## a single Ru adatom at a B step (with a triangular microfacet), with In in every third site of its edge, of Ru(0001)
transition-state theory on RPBE with PBEsol's prefactor results
remark: the same calculation in r2SCAN+rVV10 missed its lab check on barriers; the adatom is metastable, as it's lower once it enters or rearranges the surface; functionals disagree on its spin; the added element's arrangement is assumed
hop frequency per pathway on the terrace at 25 °C: 0.29 s⁻¹
hop frequency per pathway on the terrace at 100 °C: 120 s⁻¹
hop frequency per pathway on the terrace at 250 °C: 120000 s⁻¹
hop frequency per pathway on the terrace at 400 °C: 5.6e+06 s⁻¹

## Pd/Pd(111), single adatom at an A-type step
transition-state theory on RPBE with PBEsol's prefactor results
remark: the same calculation in r2SCAN+rVV10 missed its lab check on barriers; the slab's magnetism may be an artefact; only a scale, as the barrier is under 3 kT
hop frequency per pathway on the terrace at 250 °C: 1.8e+11 s⁻¹
hop frequency per pathway on the terrace at 400 °C: 3e+11 s⁻¹

## single Cu adatom at an A-type step on Cu(111) with Ru in every other edge site
transition-state theory on r²SCAN+rVV10 with PBEsol's prefactor results
remark: this method missed its lab check on barriers; the added element's arrangement is assumed; only a scale, as the barrier is under 3 kT
hop frequency per pathway on the terrace at 250 °C: 2.2e+11 s⁻¹
hop frequency per pathway on the terrace at 400 °C: 3.6e+11 s⁻¹

## a single Rh adatom at a B step (with a triangular microfacet), with Ag in every second site of its edge, of Rh(111)
transition-state theory on RPBE with PBEsol's prefactor results
remark: the same calculation in r2SCAN+rVV10 missed its lab check on barriers; the adatom is metastable, as it's lower once it enters or rearranges the surface; the added element's arrangement is assumed
hop frequency per pathway on the terrace at 25 °C: 4.9e+08 s⁻¹
hop frequency per pathway on the terrace at 100 °C: 2.6e+09 s⁻¹
hop frequency per pathway on the terrace at 250 °C: 1.8e+10 s⁻¹
hop frequency per pathway on the terrace at 400 °C: 5.1e+10 s⁻¹

## single Mo adatom at a close-packed Mo(110) step with Ag occupying half of the edge sites in alternation
transition-state theory on RPBE with r²SCAN+rVV10's prefactor results
remark: the same calculation in r2SCAN+rVV10 missed its lab check on barriers; the adatom is metastable, as it's lower once it enters or rearranges the surface; the added element's arrangement is assumed
hop frequency per pathway on the terrace at 25 °C: 36 s⁻¹
hop frequency per pathway on the terrace at 100 °C: 5200 s⁻¹
hop frequency per pathway on the terrace at 250 °C: 1.5e+06 s⁻¹
hop frequency per pathway on the terrace at 400 °C: 3.4e+07 s⁻¹

## isolated Ir adatom at the A step of stepped Co(0001) (square microfacet)
transition-state theory on RPBE results
remark: the same calculation in r2SCAN+rVV10 missed its lab check on barriers; only a scale, as the barrier is under 3 kT
hop frequency per pathway on the terrace at 250 °C: 1.2e+11 s⁻¹
hop frequency per pathway on the terrace at 400 °C: 2.1e+11 s⁻¹

## a single Ir adatom at an A step (with a square microfacet), with Cu in every second site of its edge, of Ir(111)
transition-state theory on PBEsol with r²SCAN+rVV10's prefactor results
remark: the same calculation in r2SCAN+rVV10 missed its lab check on barriers; the added element's arrangement is assumed
hop frequency per pathway on the terrace at 25 °C: 280 s⁻¹
hop frequency per pathway on the terrace at 100 °C: 29000 s⁻¹
hop frequency per pathway on the terrace at 250 °C: 5.7e+06 s⁻¹
hop frequency per pathway on the terrace at 400 °C: 1.1e+08 s⁻¹